Computed values

1. AgZnInTe3 (Cc), temperature: 300: Boltzmann equation in r2SCAN+rVV10 directionally averaged lattice thermal conductivity κL at 300 K from the r2SCAN phonon BTE 2.15 W/m-K, lattice contribution to the thermal conductivity along the least conducting axis at 300 K, calculated by solving the BTE with the r²SCAN functional 2.04 W/m-K, lattice thermal conductivity anisotropy ratio κ_max/κ_min at 300 K (BTE, r2SCAN) 1.15, mean relative phonon linewidth at 300 K (dispersion-corrected r2SCAN) 2.7 %, relative coherence contribution to the lattice thermal conductivity at 300 K (dispersion-corrected r2SCAN) 4.58 %
2. Al₂GeSe (P4̄m2), temperature: 300: Boltzmann equation in r2SCAN directionally averaged lattice thermal conductivity κL at 300 K from the r2SCAN phonon BTE 22.80 W/m-K, lattice thermal conductivity along the least conductive direction at 300 K (r2SCAN) 21.35 W/m-K, lattice thermal conductivity anisotropy κ_max/κ_min at 300 K (r2SCAN) 1.1, mean relative phonon linewidth at 300 K (r2SCAN) 0.9 %, r2SCAN BTE coherent share of κ_lat at 300 K 0.24 %